First-principles data

| formula | symmetry | system | theory | computed electronic band gap [eV] |
|---|---|---|---|---|
| C5H8Cl8Ta2O5 | P2_1/c | - | DD-r2SCANH | 5.60 |
| As2In2SSeZn2 | Pm | [100]–[010] shear strain: +1.12% | r2SCAN | 0.54 |